Task: estimate the HSEsol result for a complex of tin at the gallium position and cadmium at the gallium position (SnGa–CdGa) in wurtzite GaN (energetically preferred configuration in each charge state) (remark: not checked against measurements).
Answer: lowest principal value of the elastic dipole (positive if it expands the crystal) (charge +1, Fermi level at the valence band top) 13.2 eV, middle principal value of the elastic dipole (positive if it expands the crystal) (charge +1, Fermi level at the valence band top) 22.0 eV and highest principal value of the elastic dipole (positive if it expands the crystal) (charge +1, Fermi level at the valence band top) 22.7 eV

Task: estimate the HSE06 result for a complex of a magnesium vacancy and titanium at the magnesium position (VMg–TiMg) in rock salt MgO (energetically preferred configuration in each charge state) (remark: not checked against measurements).
Answer: lowest principal value of the elastic dipole (positive if it expands the crystal) (charge 0) -0.5 eV, middle principal value of the elastic dipole (positive if it expands the crystal) (charge 0) 1.1 eV and highest principal value of the elastic dipole (positive if it expands the crystal) (charge 0) 2.3 eV

Task: estimate the r2SCAN result for a complex of tungsten at the hafnium position and magnesium at the hafnium position (WHf–MgHf) in HfZrO$_4$ [Pc, no. 7] (chemically ordered alloy, most stable configuration at every charge state) (remark: not checked against measurements).
Answer: lowest principal value of the elastic dipole (positive if it expands the crystal) (charge 0) -8.7 eV, middle principal value of the elastic dipole (positive if it expands the crystal) (charge 0) -4.4 eV and highest principal value of the elastic dipole (positive if it expands the crystal) (charge 0) 0.1 eV

Task: estimate the HSE06 result for a complex of zinc at the aluminum position and carbon at the nitrogen position (ZnAl–CN) in wurtzite AlN [P6$_3$mc, no. 186] (energetically preferred configuration in each charge state) (remark: the pair may not be bound; not checked against measurements).
Answer: lowest principal value of the elastic dipole (positive if it expands the crystal) (charge -2, Fermi level at the valence band top) -2.4 eV, middle principal value of the elastic dipole (positive if it expands the crystal) (charge -2, Fermi level at the valence band top) 20.3 eV and highest principal value of the elastic dipole (positive if it expands the crystal) (charge -2, Fermi level at the valence band top) 20.3 eV

Q: What does r2SCAN give for C on O's site next to a vacancy of O in θ-Al2O3 [C2/m] (in the lowest form on its migration path) (remark: a rival form or path lies close; not checked against measurements)?
A: The lowest principal value of the elastic dipole (positive if it expands the crystal) (charge -2, Fermi level at the valence band top) is 7.0 eV, the middle principal value of the elastic dipole (positive if it expands the crystal) (charge -2, Fermi level at the valence band top) is 9.4 eV and the highest principal value of the elastic dipole (positive if it expands the crystal) (charge -2, Fermi level at the valence band top) is 15.6 eV.

Q: What does DD-r2SCAN give for a complex of lanthanum at the calcium position and lanthanum at the calcium position (LaCa–LaCa) in fluorite CaF$_2$ (energetically preferred configuration in each charge state) (remark: the spin is unsure; the supercell may bias an open shell's anisotropy; not checked against measurements)?
A: The lowest principal value of the elastic dipole (positive if it expands the crystal) (charge 0) is 8.7 eV, the middle principal value of the elastic dipole (positive if it expands the crystal) (charge 0) is 13.7 eV and the highest principal value of the elastic dipole (positive if it expands the crystal) (charge 0) is 20.1 eV.

Q: What does DD-r2SCAN give for a complex of titanium at the silicon position and boron at the silicon position (TiSi–BSi) in β-Si$_3$N$_4$ [P6$_3$/m, no. 176] (energetically preferred configuration in each charge state) (remark: not checked against measurements)?
A: The lowest principal value of the elastic dipole (positive if it expands the crystal) (charge -1, Fermi level at the valence band top) is -5.3 eV, the middle principal value of the elastic dipole (positive if it expands the crystal) (charge -1, Fermi level at the valence band top) is 1.4 eV and the highest principal value of the elastic dipole (positive if it expands the crystal) (charge -1, Fermi level at the valence band top) is 3.1 eV.

Q: What does DD-r2SCAN give for a complex of silicon at the arsenic position and copper at the gallium position (SiAs–CuGa) in zinc blende GaAs [F-43m, no. 216] (energetically preferred configuration in each charge state) (remark: the pair may not be bound)?
A: The lowest principal value of the elastic dipole (positive if it expands the crystal) (charge -2, Fermi level at the valence band top) is -6.9 eV, the middle principal value of the elastic dipole (positive if it expands the crystal) (charge -2, Fermi level at the valence band top) is 0.0 eV and the highest principal value of the elastic dipole (positive if it expands the crystal) (charge -2, Fermi level at the valence band top) is 0.0 eV.

Task: estimate the DD-r2SCAN result for N on O's site next to Zn on In's site in bixbyite In2O3 [Ia-3] (in its lowest form at each charge) (remark: not checked against measurements).
Answer: lowest principal value of the elastic dipole (positive if it expands the crystal) (charge +4, Fermi level at the valence band top) 14.8 eV, middle principal value of the elastic dipole (positive if it expands the crystal) (charge +4, Fermi level at the valence band top) 18.3 eV and highest principal value of the elastic dipole (positive if it expands the crystal) (charge +4, Fermi level at the valence band top) 21.0 eV

Q: What does r2SCAN give for a complex of the oxygen self-interstitial and hafnium at the silicon position ($\mathrm{O_{i}}$–$\mathrm{Hf_{Si}}$) in α-quartz SiO$_2$ [P3$_2$21, no. 154] (energetically preferred configuration in each charge state) (remark: the supercell may bias an open shell's anisotropy; not checked against measurements)?
A: The lowest principal value of the elastic dipole (positive if it expands the crystal) (charge -1, Fermi level at the valence band top) is 2.6 eV, the middle principal value of the elastic dipole (positive if it expands the crystal) (charge -1, Fermi level at the valence band top) is 8.3 eV and the highest principal value of the elastic dipole (positive if it expands the crystal) (charge -1, Fermi level at the valence band top) is 11.8 eV.

Q: What does r2SCAN give for vanadium at the silicon position in 4H-SiC (energetically preferred configuration in each charge state) (remark: not checked against measurements)?
A: The lowest principal value of the elastic dipole (positive if it expands the crystal) (charge +1, Fermi level at the valence band top) is -0.3 eV, the middle principal value of the elastic dipole (positive if it expands the crystal) (charge +1, Fermi level at the valence band top) is 4.9 eV and the highest principal value of the elastic dipole (positive if it expands the crystal) (charge +1, Fermi level at the valence band top) is 4.9 eV.

Task: estimate the DD-r2SCAN result for nickel at the silicon position (NiSi) in zinc blende SiGe (chemically ordered alloy, most stable configuration at every charge state) (remark: the spin is unsure; not checked against measurements).
Answer: lowest principal value of the elastic dipole (positive if it expands the crystal) (charge -1, Fermi level at the valence band top) -9.0 eV, middle principal value of the elastic dipole (positive if it expands the crystal) (charge -1, Fermi level at the valence band top) -3.0 eV and highest principal value of the elastic dipole (positive if it expands the crystal) (charge -1, Fermi level at the valence band top) 4.4 eV

Q: What does HSE06 give for a complex of titanium at the hafnium position and magnesium at the hafnium position (TiHf–MgHf) in polar orthorhombic HfO$_2$ [Pca2$_1$, no. 29] (energetically preferred configuration in each charge state) (remark: not checked against measurements)?
A: The lowest principal value of the elastic dipole (positive if it expands the crystal) (charge -2, Fermi level at the valence band top) is -3.6 eV, the middle principal value of the elastic dipole (positive if it expands the crystal) (charge -2, Fermi level at the valence band top) is -0.3 eV and the highest principal value of the elastic dipole (positive if it expands the crystal) (charge -2, Fermi level at the valence band top) is 1.2 eV.

Q: What does DD-r2SCAN give for a complex of sulfur on a lattice site and bismuth on a lattice site (SSi–BiSi) in diamond cubic Si [Fd-3m, no. 227] (energetically preferred configuration in each charge state)?
A: The lowest principal value of the elastic dipole (positive if it expands the crystal) (charge 0) is 4.8 eV, the middle principal value of the elastic dipole (positive if it expands the crystal) (charge 0) is 4.8 eV and the highest principal value of the elastic dipole (positive if it expands the crystal) (charge 0) is 13.8 eV.

Task: estimate the DD-r2SCAN result for Y on La's site next to interstitial O in hexagonal La2O3 [P-3m1] (in its lowest form at each charge) (remark: not checked against measurements).
Answer: lowest principal value of the elastic dipole (positive if it expands the crystal) (charge -2, Fermi level at the valence band top) 10.3 eV, middle principal value of the elastic dipole (positive if it expands the crystal) (charge -2, Fermi level at the valence band top) 12.1 eV and highest principal value of the elastic dipole (positive if it expands the crystal) (charge -2, Fermi level at the valence band top) 16.0 eV

Q: What does HSE06 give for Cd on Ga's site next to Zn on Ga's site in zinc-blende GaP [F-43m] (in its lowest form at each charge) (remark: not checked against measurements)?
A: The lowest principal value of the elastic dipole (positive if it expands the crystal) (charge 0) is -4.3 eV, the middle principal value of the elastic dipole (positive if it expands the crystal) (charge 0) is 8.2 eV and the highest principal value of the elastic dipole (positive if it expands the crystal) (charge 0) is 9.7 eV.

Task: estimate the PBEsol result for bromine in an interstitial position ($\mathrm{Br_{i}}$) in cubic BAs (lowest-energy state along the hop path) (remark: a rival form or path lies close; not checked against measurements).
Answer: lowest principal value of the elastic dipole (positive if it expands the crystal) (charge -1, Fermi level at the valence band top) 9.4 eV, middle principal value of the elastic dipole (positive if it expands the crystal) (charge -1, Fermi level at the valence band top) 11.8 eV and highest principal value of the elastic dipole (positive if it expands the crystal) (charge -1, Fermi level at the valence band top) 47.7 eV

Task: estimate the DD-r2SCAN result for a complex of yttrium at the titanium position and nitrogen at the oxygen position (YTi–NO) in anatase (TiO$_2$) (energetically preferred configuration in each charge state) (remark: the supercell may bias an open shell's anisotropy; not checked against measurements).
Answer: lowest principal value of the elastic dipole (positive if it expands the crystal) (charge +1, Fermi level at the valence band top) 24.9 eV, middle principal value of the elastic dipole (positive if it expands the crystal) (charge +1, Fermi level at the valence band top) 25.9 eV and highest principal value of the elastic dipole (positive if it expands the crystal) (charge +1, Fermi level at the valence band top) 29.6 eV

Q: What does PBEsol give for interstitial He in CuAu-I ordered InGaAs2 [P-4m2] (an ordered alloy, in the lowest form on its migration path) (remark: a rival form or path lies close; not checked against measurements)?
A: The lowest principal value of the elastic dipole (positive if it expands the crystal) (charge 0) is 1.3 eV, the middle principal value of the elastic dipole (positive if it expands the crystal) (charge 0) is 1.5 eV and the highest principal value of the elastic dipole (positive if it expands the crystal) (charge 0) is 1.8 eV.

Q: What does HSE06 give for a complex of magnesium at the gallium position and hafnium at the gallium position (MgGa–HfGa) in beta-Ga$_2$O$_3$ (energetically preferred configuration in each charge state) (remark: the supercell may bias an open shell's anisotropy; not checked against measurements)?
A: The lowest principal value of the elastic dipole (positive if it expands the crystal) (charge +1, Fermi level at the valence band top) is 10.9 eV, the middle principal value of the elastic dipole (positive if it expands the crystal) (charge +1, Fermi level at the valence band top) is 14.0 eV and the highest principal value of the elastic dipole (positive if it expands the crystal) (charge +1, Fermi level at the valence band top) is 15.7 eV.

Q: What does DD-r2SCAN give for a complex of aluminum at the tin position and aluminum at the tin position (AlSn–AlSn) in rutile SnO$_2$ [P4$_2$/mnm, no. 136] (energetically preferred configuration in each charge state) (remark: the supercell may bias an open shell's anisotropy; not checked against measurements)?
A: The lowest principal value of the elastic dipole (positive if it expands the crystal) (charge -1, Fermi level at the valence band top) is -27.5 eV, the middle principal value of the elastic dipole (positive if it expands the crystal) (charge -1, Fermi level at the valence band top) is -22.7 eV and the highest principal value of the elastic dipole (positive if it expands the crystal) (charge -1, Fermi level at the valence band top) is -11.9 eV.

Q: What does HSE06 give for palladium in an interstitial position ($\mathrm{Pd_{i}}$) in wurtzite ZnO [P6$_3$mc, no. 186] (lowest-energy state along the hop path) (remark: a rival form or path lies close; not checked against measurements)?
A: The lowest principal value of the elastic dipole (positive if it expands the crystal) (charge 0) is 14.2 eV, the middle principal value of the elastic dipole (positive if it expands the crystal) (charge 0) is 17.7 eV and the highest principal value of the elastic dipole (positive if it expands the crystal) (charge 0) is 20.3 eV.

Q: What does PBEsol give for phosphorus on a lattice site (PPt) in cubic Pt [Fm-3m, no. 225] (remark: this method missed its lab check)?
A: The lowest principal value of the elastic dipole (positive if it expands the crystal) is -0.7 eV, the middle principal value of the elastic dipole (positive if it expands the crystal) is -0.7 eV and the highest principal value of the elastic dipole (positive if it expands the crystal) is 2.4 eV.

Q: What does HSE06 give for Al on Si's site next to O on N's site in Si2N2O [Cmc21] (in its lowest form at each charge) (remark: not checked against measurements)?
A: The lowest principal value of the elastic dipole (positive if it expands the crystal) (charge 0) is 0.4 eV, the middle principal value of the elastic dipole (positive if it expands the crystal) (charge 0) is 2.9 eV and the highest principal value of the elastic dipole (positive if it expands the crystal) (charge 0) is 5.6 eV.